Formula  Symmetry  observed  Functional  Result
ordered Hf<sub>0.5</sub>Zr<sub>1.5</sub>C  #166  -  r2SCAN  mass density 7.66 g/cc; energy relative to competing phases 6 meV/atom; E<sub>coh</sub> per atom 7.19 eV atom⁻¹; total DOS at the Fermi energy 0.30 per eV per atom
Hg<sub>2</sub>ZnSe<sub>3</sub>  #44  -  r²SCAN+rVV10  mass density 7.33 g/cc; energy relative to competing phases 25 meV/atom; E<sub>coh</sub> per atom 2.30 eV atom⁻¹
CuMgVO<sub>4</sub>  #63  -  r²SCAN+U  mass density 4.35 g/cc; energy relative to competing phases 5 meV/atom
Bi2FeGaO6  R3  -  r²SCAN+U  mass density 8.58 g/cc
SrRhBi<sub>2</sub>  #71  -  r²SCAN+rVV10  mass density 9.33 g/cc; energy relative to competing phases 36 meV/atom; E<sub>coh</sub> per atom 3.79 eV atom⁻¹; total DOS at the Fermi energy 0.48 per eV per atom
scheelite-type YVO4  I41/a  YVO4 (zircon, I41/amd): density = 4.23 g/cm³ (single crystal)  r2SCAN  mass density 4.78 g/cc; energy relative to competing phases 24 meV/atom; E<sub>coh</sub> per atom 6.63 eV atom⁻¹
ordered ScMg<sub>0.5</sub>Zn<sub>1.5</sub>  #123  -  r2SCAN  mass density 4.75 g/cc; energy relative to competing phases 50 meV/atom; E<sub>coh</sub> per atom 2.67 eV atom⁻¹; total DOS at the Fermi energy 0.53 per eV per atom
Mn<sub>7</sub>Si<sub>3</sub>O<sub>14</sub>  #4  -  r2SCAN  mass density 4.25 g/cc; energy relative to competing phases 54 meV/atom; E<sub>coh</sub> per atom 5.52 eV atom⁻¹
Pd<sub>2</sub>AgAu  #160  -  r2SCAN  mass density 13.35 g/cc; energy relative to competing phases 55 meV/atom; E<sub>coh</sub> per atom 3.67 eV atom⁻¹; total DOS at the Fermi energy 0.70 per eV per atom
LaTc<sub>2</sub>Ge<sub>2</sub>  #12  -  r2SCAN  mass density 8.23 g/cc; energy relative to competing phases -8 meV/atom; E<sub>coh</sub> per atom 5.41 eV atom⁻¹; total DOS at the Fermi energy 0.43 per eV per atom
AuBe5-type HfNi<sub>5</sub>  -  -  OFR2  mass density 10.95 g/cc; total DOS at the Fermi energy 1.09 per eV per atom
BaBe2Si2O7  Pmn21  BaBe2Si2O7 (barylite, Pna21): density = 3.99 g/cm³ (calculated from X-ray cell)  r2SCAN  mass density 4.01 g/cc; energy relative to competing phases -39 meV/atom; E<sub>coh</sub> per atom 6.40 eV atom⁻¹